Simulation summary

Task: estimate the r2SCAN meta-GGA result for Hf2ZnAl5 (Pbam).
Answer: nearest neighbours (Zn–Al) 2.83 Å and nearest neighbours (Hf–Al) 2.85 Å

Q: What does HSE06 hybrid DFT give for CsAt2 (I4/mmm)?
A: The theoretical least direct gap is 1.86 eV, the theoretical band gap with spin-orbit coupling is 1.34 eV and the theoretical least direct gap with spin-orbit coupling is 1.34 eV.

Task: estimate the r2SCAN meta-GGA result for Co3CuN (Pm-3m).
Answer: reflectance (450 nm) 47 %, reflectance (550 nm) 54 %, reflectance (633 nm) 54 % and reflectance (650 nm) 53 %

Q: What does r2SCAN meta-GGA give for Co2Zn11 (I-43m)?
A: The absorption of a small sphere in water (400 to 700 nm) is 8.4 μm²/μm³ and the absorption of a small sphere in water (700 to 1350 nm) is 2.9 μm²/μm³.

Q: What does r2SCAN meta-GGA give for MgMn2Se3 (Immm)?
A: The bulk over shear modulus is 1.65, the longitudinal sound speed is 5.00 km/s, the transverse sound speed is 2.89 km/s, the mean sound speed is 3.21 km/s, the Debye temperature is 351 K and the minimum lattice thermal conductivity is 0.81 W/(m K).

Q: What does HSE06 hybrid DFT give for RbMgPuBr6 (P-31c)?
A: The theoretical band gap is 3.41 eV.

Task: estimate the r2SCAN meta-GGA result for MgPdCuGa (F-43m).
Answer: electrons per atom (filled shells, Ga 4p) 2.9 and band centre from the Fermi level (filled shells, Ga 4p) -3.40 eV

Task: estimate the r2SCAN meta-GGA result for Ba2MgReN4 (P21/m).
Answer: electrons per atom (filled shells, Ba 5p) 5.8, band centre from the Fermi level (filled shells, Ba 5p) -14.37 eV, electrons per atom (filled shells, Re 5d) 4.4, band centre from the Fermi level (filled shells, Re 5d) -6.58 eV, electrons per atom (filled shells, N 2p) 4.4 and band centre from the Fermi level (filled shells, N 2p) -4.93 eV

Q: What does HSE06 hybrid DFT give for Na2YNpSe4 (P2/m)?
A: The theoretical band gap is 1.60 eV.

Task: estimate the r2SCAN meta-GGA result for BaPt3As (Cmcm).
Answer: quadrupole coupling size (As) 48.6 MHz and highest NQR line (As) 26.8 MHz

Q: What does r2SCAN+rVV10 give for Ba2Ag3AuSb4 (P-4m2)?
A: The volume is 26.7 Å³ per atom.

Task: estimate the r2SCAN+U result for NaAc2MnO6 (P21/c).
Answer: electrons per atom (filled shells, O 2p) 4.8 and band centre from the Fermi level (filled shells, O 2p) -1.78 eV

Q: What does r2SCAN+rVV10 give for C8H8O6Zn (C2/c)?
A: The mean Bader charge (Zn) is 1.41 e, the mean Bader charge (H) is 0.37 e, the mean Bader charge (C) is 0.40 e and the mean Bader charge (O) is -1.27 e.

Task: estimate the r2SCAN+rVV10 result for Tl2CaCl3F (Immm).
Answer: electron density of states mass 1.3 m_e, effective density of conduction states at 300 K 3.7e+19 per cm³, distance to the next conduction band 0.68 eV, hole mass 0.88 m_e, hole density of states mass 1.5 m_e and effective density of valence states at 300 K 4.6e+19 per cm³

Task: estimate the r2SCAN+U result for U2Cm3O10 (Cm).
Answer: mean electron effective mass 7.10 electron masses

Task: estimate the r2SCAN meta-GGA result for YAuP2 (P4/nmm).
Answer: field gradient Vzz (Y) 2.69 ×10²¹ V/m² and field gradient's asymmetry (Y) 0.00